First-principles data

With DFT (PBEsol), we obtain for the (311) face of face-centered cubic elemental rhodium (8.0 Å slab) a mean nearest-neighbor separation of 2.608 Å, a z$_{max}$ − z$_{min}$ of the slab's atomic positions of 6.585 Å and a shortest interatomic distance of 2.596 Å. With DFT (PBE), we obtain for the (110) face of ditantalum pentoxide (space group Cmmm) (7.4 Å slab) an electron affinity χ of 3.9 eV. Experimentally, Ta2O5 (phase not stated) has an electron affinity of 3.2 eV. With PBE+D3(BJ), we obtain for the (110) face of cupric telluride (space group Fm$\bar{3}$m) (7.6 Å slab) an electron work function of 4.6 eV. With MACE-MPA-0 (machine-learned potential), we obtain for the (010) surface of Zn2SSe (space group Cm) (5.8 Å film) a surface energy σ of 0.3 J m⁻².